According to r2SCAN+rVV10, the ligand transfer O* + Hhfac → O-H* + hfac*, which hands hfac to a top La atom (originally bonded to 6 O) on bare hexagonal La2O3(0001) (1.20 nm² cell) has a length of the newly formed O-La bond in the product of 2.76 angstrom and a length of the newly formed H-O bond in the product of 0.97 angstrom.